{"compound": "Cu2Cr3SbS8", "space_group": "R-3m, no. 166", "system": "neutral missing Cu atom (v(Cu)), 28-atom cell", "method": "r2SCAN", "electronic density of states near the Fermi level (within about 0.4 eV) [states/eV per atom]": 0.345, "spin polarisation of the electronic states near the Fermi level [%]": 46.99, "M_tot per cell [μB]": 16.99, "highest spin magnetic moment among all atomic sites [μB]": 2.851}